Simulation summary

| crystal | space group | system | theory | result |
|---|---|---|---|---|
| calcium zinc oxysulfide(11-20) surface | P6_3mc | 7.5 Å thick film | r²SCAN+D3(BJ)-ATM | EA 2.09 eV |
| LuPdPb | P-62m | - | HSE06 hybrid DFT | N(E) within ~0.4 eV of E_F 0.314 states/eV per atom |
| MgRuCoSi(110) surface | F-43m | 8.2 Å thick film | DFT (PBEsol) | N(E) within ~0.2 eV of E_F 1.025 states/eV per atom |
| InGaTe3 | P2_1/c | - | HSE06 hybrid DFT | cell volume per atom 35.0 Å3/atom |